{"formula": "missing O atom with 2 H atoms added, near the boundary of amorphous HfO2 on amorphous InGaZn4O7", "case": "0.6 Å deep in a-InGaZn4O7, measured from interface 1", "xc": "hybrid DFT (HSE06)", "remark": "one site in one model", "net spin moment of the cell at charge +2 [Bohr magnetons]": 0.00}
{"formula": "gaseous Mo(EtCp)(CO)2(NO)", "case": "name: dicarbonyl(ethylcyclopentadienyl)(nitrosyl)molybdenum", "xc": "binary-encounter-Bethe (BEB) theory on Hartree-Fock orbitals with an ωB97M-V threshold", "remark": "not checked against measurements; its ionization threshold is unsure; Hartree-Fock's electronic state may differ from DFT's", "total ionization cross section at an incident electron energy of 50 eV [Å²]": 25.8, "total ionization cross section at an incident electron energy of 70 eV [Å²]": 28.0, "total ionization cross section at an incident electron energy of 100 eV [Å²]": 27.8, "total ionization cross section at an incident electron energy of 200 eV [Å²]": 22.8, "total ionization cross section at an incident electron energy of 500 eV [Å²]": 13.7, "total ionization cross section at an incident electron energy of 1000 eV [Å²]": 8.40}
{"formula": "diamond (carbon)", "case": "point defect Ba_C, zero net charge", "xc": "DFT (r2SCAN)", "d(Ba–C) to the closest C atom [Å]": 1.93, "k_stretch(Ba–C) for the nearest C [eV/Å²]": 22.7, "Ba–C distance (2nd to 4th nearest C atoms) [Å]": 2.08, "Ba–C stretching force constant for the 2nd to 4th nearest C atoms [eV/Å²]": 18.8}
{"formula": "CH4/amorphous SiO2 adsorption system, dried surface with strained, exposed silicon and 1.4 free OH per nm²", "case": "undissociated, 0.69 molecules/nm²", "xc": "RPBE-D3//r2SCAN+rVV10", "remark": "the same calculation in r2SCAN+rVV10 missed its lab check; one small patch, and a learned potential made the glass; the surface is metastable, as it has a lower form", "adsorption energy E_ads (negative = exothermic) [eV]": -0.26}